Computed values

Calculations on tetragonal Ru₆TiScB in P4₂/mmc with r2SCAN yield a calculated energy band gap of 0.00 eV.

Calculations on triclinic Pb₅GeO₈ in P1̄ (+2% biaxial strain in the (001) plane) with DD-r²SCANH yield a calculated minimum vertical band gap of 3.632 eV.

Calculations on Y3Sc3C2 in C2/m (C2/m order with 61% unlike pairs) with SevenNet-l3i5 (machine-learned potential) yield a Hill-averaged shear modulus G_H of 34.99 GPa, a Young's modulus (Voigt–Reuss–Hill average) of 89.44 GPa, a relative energy vs. C2 ordering of -4.487 meV per atom, a Hill-averaged Poisson ratio of 0.278, a speed of sound (longitudinal, polycrystalline) of 5.350 km/s and a polycrystalline transverse sound velocity of 2.967 km/s.

Calculations on Tl2FeSe2 in Ibam with r²SCAN+rVV10 (remark: not the ground state; doubtful) yield a hole effective mass (harmonic mean over directions) of 0.747 mₑ.